DFT results

the gas-phase dissociative electron attachment e⁻ + InCl3(NCMe) → InCl2(NCMe)⁻ (as loosely held pieces) + Cl (NCMe: acetonitrile) was studied in B2GP-PLYP-D3(BJ)//ωB97X-D3(BJ) (remark: not checked against measurements), where its 0 K thermochemical threshold energy equals 0.69 eV. Within ωB97M-V//ωB97X-D3(BJ), SnH(CF3)⁻ formation by electron attachment to gas-phase SnH2(CF3) with loss of a neutral hydrogen atom (remark: not checked against measurements) is found to have a 0 K thermochemical threshold energy of 0.18 eV. the gas-phase ion-pair formation e⁻ + Sn(allyl)Cl3 → SnCl3⁻ + allyl⁺ + e⁻ was studied in PBE0-D3(BJ)//ωB97X-D3(BJ) (remark: not checked against measurements), where its 0 K thermochemical threshold energy equals 6.30 eV. the gas-phase dissociative electron attachment e⁻ + GaHMeCl → GaMeCl⁻ + H was studied in CCSD(T)//ωB97X-D3(BJ) (remark: not checked against measurements), where its 0 K thermochemical threshold energy equals 1.43 eV. the gas-phase ion-pair formation e⁻ + CHF2I → CHFI⁺ + F⁻ + e⁻ was studied in CCSD(T)//ωB97X-D3(BJ) (remark: not checked against measurements), where its 0 K thermochemical threshold energy equals 9.66 eV. the gas-phase ion-pair formation e⁻ + Mo(CO)4(CNMe) → Mo(CO)3(CNMe)⁻ + CO⁺ + e⁻ (CNMe: methyl isocyanide) was studied in r²SCAN-D4//ωB97X-D3(BJ) (remark: not checked against measurements), where its 0 K thermochemical threshold energy equals 14.13 eV. Within B2GP-PLYP-D3(BJ)//ωB97X-D3(BJ), dissociative ionization of gas-phase SbS2 by electron impact to give SbS⁺ + S + 2e⁻ (remark: not checked against measurements) is found to have a 0 K thermochemical threshold energy of 10.03 eV. Within ωB97M-V//ωB97X-D3(BJ), the HfCl + Br⁻ channel of DEA to gaseous HfClBr (remark: not checked against measurements; spin-contaminated) is found to have a 0 K thermochemical threshold energy of 1.26 eV. the gas-phase dissociative electron attachment e⁻ + InMe2(NEt2) → InMe(NEt2)⁻ + CH3 was studied in B2GP-PLYP-D3(BJ)//ωB97X-D3(BJ) (remark: not checked against measurements), where its 0 K thermochemical threshold energy equals 1.05 eV. Within ωB97M-V//ωB97X-D3(BJ), the gas-phase dissociative electron attachment e⁻ + ZnClBr → ZnBr⁻ + Cl (remark: not checked against measurements) is found to have a 0 K thermochemical threshold energy of 2.14 eV. the gas-phase dissociative electron attachment e⁻ + BH2(AsH3) → BH(AsH3)⁻ (rearranged) + H was studied in B2GP-PLYP-D3(BJ)//ωB97X-D3(BJ) (remark: not checked against measurements; the neutral has a lower form), where its 0 K thermochemical threshold energy equals 0.50 eV. the gas-phase dissociative ionization e⁻ + EtOH → CH2OH + CH3⁺ + 2 e⁻ (parent molecule: ethanol) was studied in r²SCAN-D4//ωB97X-D3(BJ), where its 0 K thermochemical threshold energy equals 13.47 eV. the gas-phase dissociative ionization e⁻ + TaCl3(OEt) → TaCl3 + OEt⁺ (rearranged) + 2 e⁻ was studied in ωB97M-V//ωB97X-D3(BJ) (remark: not checked against measurements; a ground state's spin is unsure; spin-contaminated), where its 0 K thermochemical threshold energy equals 10.69 eV. Within CCSD(T)//ωB97X-D3(BJ), the gas-phase dissociative electron attachment e⁻ + TaO(OH)3 → TaO(OH)2⁻ + OH (remark: not checked against measurements) is found to have a 0 K thermochemical threshold energy of 4.23 eV. Within PBE0-D3(BJ)//ωB97X-D3(BJ), the CF2 + Br⁻ channel of DEA to gaseous CF2Br (remark: not checked against measurements) is found to have a 0 K thermochemical threshold energy of -1.53 eV. Within r²SCAN-D4//ωB97X-D3(BJ), dissociative ionization of gaseous Mo(C2H4)(CO)5 to Mo(CO)5⁺ + C2H4 + 2e⁻ by electron impact (remark: not checked against measurements) is found to have a 0 K thermochemical threshold energy of 9.68 eV. the gas-phase dissociative electron attachment e⁻ + MoCpCl(CO)2 → MoCp(CO)2⁻ + Cl was studied in B2GP-PLYP-D3(BJ)//ωB97X-D3(BJ) (remark: not checked against measurements; a ground state's spin is unsure), where its 0 K thermochemical threshold energy equals 2.14 eV. W(OH)⁻ formation by electron attachment to gas-phase WCl(OH) with loss of a neutral chlorine atom was studied in B2GP-PLYP-D3(BJ)//ωB97X-D3(BJ) (remark: not checked against measurements; a ground state's spin is unsure), where its 0 K thermochemical threshold energy equals 4.17 eV. Within B2GP-PLYP-D3(BJ)//ωB97X-D3(BJ), the InF2 + Cl⁻ channel of DEA to gaseous InF2Cl (remark: not checked against measurements) is found to have a 0 K thermochemical threshold energy of 0.03 eV. the fragmentation of gaseous Co(CO)2(NO)(OH2) into Co(CO)2(OH2) and NO⁻ upon electron capture was studied in ωB97M-V//ωB97X-D3(BJ) (remark: not checked against measurements; spin-contaminated), where its 0 K thermochemical threshold energy equals 1.63 eV. Within PBE0-D3(BJ)//ωB97X-D3(BJ), the gas-phase dissociative electron attachment e⁻ + AlH(NEt2) → Al(NEt2) + H⁻ (remark: not checked against measurements) is found to have a 0 K thermochemical threshold energy of 1.21 eV. the gas-phase dissociative electron attachment e⁻ + Ir(iPr-amd) → Ir⁻ + iPr-amd (iPr-amd: N,N'-diisopropylacetamidinato) was studied in B2GP-PLYP-D3(BJ)//ωB97X-D3(BJ) (remark: not checked against measurements), where its 0 K thermochemical threshold energy equals 1.99 eV. Within CCSD(T)//ωB97X-D3(BJ), the appearance of Br⁺ from gaseous POBr3 under electron impact (co-products: POBr2 + 2 e⁻) (remark: not checked against measurements) is found to have a 0 K thermochemical threshold energy of 14.46 eV. electron-impact ionization of GeH2(CO)(g) with fragmentation (ion: GeH2⁺ as weakly associated fragments, neutral: CO, outgoing electrons: 2) was studied in B2GP-PLYP-D3(BJ)//ωB97X-D3(BJ) (remark: not checked against measurements), where its 0 K thermochemical threshold energy equals 9.47 eV.